{"formula": "NaInNbP3O12", "sg": "#148", "case": "temperature: 300", "xc": "HSE06", "c-axis lattice thermal conductivity at 300 K from the Boltzmann transport equation with HSE06 [W/(m·K)]": 0.97}
{"formula": "Zr5AgSb3", "sg": "P63/mcm", "xc": "r²SCAN", "theoretical density [g/cc]": 7.99, "energy above the convex hull of competing phases [meV per atom]": -13, "E_coh per atom [eV atom⁻¹]": 5.04, "density of states at the Fermi level [per eV per atom]": 0.49}
{"formula": "Ga6Fe6Hf", "sg": "#71", "xc": "r²SCAN", "shear modulus [GPa]": 78, "Young's modulus (Y) [GPa]": 197}
{"formula": "Ga3Ca3Li", "sg": "#12", "xc": "r²SCAN", "bulk elastic modulus [GPa]": 37}
{"formula": "1T-tin disulfide", "xc": "perturbation theory (r2SCAN)", "ε∞ (AMSET input)": 6.7}
{"formula": "Ga2GeS", "sg": "#122", "case": "elements: Ge and S", "xc": "HSE06", "ΔE for the lowest-energy Ge↔S site swap [eV]": 0.96}
{"formula": "Tb2H4Se", "sg": "#166", "xc": "HSE06", "remark": "4f levels left out", "calculated Eg (direct) [eV]": 2.17}
{"formula": "Ca2Al2O5", "sg": "Ima2", "xc": "r²SCAN", "enthalpy of formation [eV atom⁻¹]": -3.32, "measured": "Ca2Al2O5 (phase not stated): formation enthalpy -704 kcal/mol (298 K)"}
{"formula": "Al3Ti2", "sg": "#83", "xc": "r2SCAN, from the Fermi surface", "average unscreened plasma frequency [eV]": 3.30}
{"formula": "SnCdAg2Te3S", "sg": "#8", "xc": "HSE06", "calculated energy gap [eV]": 0.67}
{"formula": "AlV6Ge", "sg": "#200", "xc": "r²SCAN", "remark": "the magnetic order is undecided", "total magnetic moment per atom [μ_B/atom]": 0.30}
{"formula": "BeGeSbP", "sg": "Cc", "xc": "r²SCAN", "lattice thermal conductivity along the a axis at 300 K from the Boltzmann transport equation with r2SCAN [W/(m·K)]": 32.07, "b-axis lattice thermal conductivity at 300 K from the Boltzmann transport equation with r2SCAN [W/(m·K)]": 30.87, "r2SCAN BTE lattice thermal conductivity along c at 300 K [W/(m·K)]": 33.67, "phonon mean free path at which the normalized cumulative κL reaches 0.5 (BTE with r2SCAN, T = 300 K) [nm]": 405.1, "isotopically pure average lattice thermal conductivity at 300 K (r2SCAN, BTE) [W/(m·K)]": 34.02, "r2SCAN BTE 4ph share of heat-carrying phonon scattering at T = 300 K [%]": 6.0}
{"formula": "Cr2MgSe4", "sg": "#12", "xc": "HSE06", "calculated Eg (direct) [eV]": 1.59}
{"formula": "Ga5ZnO8", "sg": "#216", "xc": "r²SCAN", "photon-energy span of the optically clear window above the lowest-lying plasmon mode [eV]": 4.08, "hyperbolic window width ΔE [eV]": 0.00, "chroma in the L*a*b* color space": 30, "CIE 1976 lightness (L*)": 20, "CIE a*": 30, "CIELAB yellow-blue coordinate b*": -6}
{"formula": "CuGeAsSe", "sg": "#29", "case": "temperature: 300", "xc": "r2SCAN+rVV10", "r2SCAN BTE lattice thermal conductivity along c at 300 K [W/(m·K)]": 8.10}
{"formula": "Al4SiC4", "sg": "#62", "xc": "r2SCAN+rVV10", "enthalpy of formation [eV atom⁻¹]": -0.21}
{"formula": "Zn2CdO3", "sg": "#9", "xc": "perturbation theory (r2SCAN)", "ε∞ (AMSET input)": 5.6}
{"formula": "Ni7Na2O14", "sg": "#2", "xc": "r2SCAN+U", "bulk elastic modulus [GPa]": 68}
{"formula": "Bi4Au3La3", "sg": "#220", "xc": "r²SCAN", "total magnetic moment per atom [μ_B/atom]": 0.00}
{"formula": "Zn2CoTeO6", "sg": "C2/c", "xc": "r2SCAN+U", "remark": "without LO-TO splitting", "maximum zone-center phonon frequency (no LO-TO splitting) [cm⁻¹]": 726}
{"formula": "NbSeS", "sg": "#164", "xc": "r2SCAN+rVV10, for the best-conducting or the mean polarisation", "lowest plasmon energy for the most conductive or the average polarisation [eV]": 0.51}
{"formula": "Ag5Ca2", "sg": "#72", "xc": "r²SCAN", "λ × mean-squared phonon energy from r2SCAN (SOC correction included, if any) [meV²]": 35, "logarithmic average phonon frequency ω_log in r2SCAN, including any spin-orbit correction [meV]": 8.5}
{"formula": "OsMg2Y3", "sg": "#123", "case": "spin-orbit: if heavy", "xc": "the Boltzmann equation for a metal (on r2SCAN's electron-phonon coupling, with PBEsol's spin-orbit correction)", "intrinsic (phonon-limited) resistivity ρ at 300 K [μΩ cm]": 30.28, "electrical resistivity due to phonon scattering at 300 K in the direction of highest conductivity (r²SCAN plus any spin-orbit coupling correction) [μΩ cm]": 27.96, "ρ_max/ρ_min over directions (r2SCAN, SOC-corrected where applicable)": 1.30, "r2SCAN electron mean free path at 300 K, including any spin-orbit correction [nm]": 9.1, "r2SCAN Drude scattering time τ of electrons at 300 K, including any SOC correction [fs]": 17.4, "r2SCAN resistivity of a square wire of width 8 nm at 300 K, including any spin-orbit correction [μΩ cm]": 44.9}
{"formula": "SrPo", "sg": "Fm-3m", "xc": "r²SCAN", "total magnetic moment per atom [μ_B/atom]": 0.00}